First-principles data

alpha-MoCl3 by r2SCAN → computed band gap Eg 2.43 eV
BPO4 in Pc by GW (G0W0 from r2SCAN) → computed band gap Eg 10.94 eV